DFT results

monoclinic HfO$_2$, (001) facet, slab thickness = 7.9 Å by PBEsol => ionization potential 7.2 eV
wurtzite BP (space group P6$_3$mc), substitutional Ga impurity at the B site (Ga$_{B}$), 1/18 substitution by LDA (remark: doubtful: it includes the strain energy of another functional's geometry) => substitution energy E$_{sub}$ 2.0 eV
rock salt YBi, (001) facet, slab thickness = 9.4 Å by PBE => average DOS within approximately ±0.2 eV of the Fermi level 0.144 states/eV per atom
MgZnO2 (space group C2), neutral Mg vacancy (site 2 of 3), 36-atom cell, from the pure elements by PBEsol => defect formation enthalpy ΔH$_f$ 8.2 eV